individual Fe adatom at the Ti(0001) B-step with triangular microfacets
functional: RPBE
remark: the same calculation in r2SCAN+rVV10 missed its lab check on metal adatoms; the adatom is metastable, as it's lower once it enters or rearranges the surface; functionals disagree on its spin
E_ads at the step foot (vs. free atom, negative = bound): -4.381 eV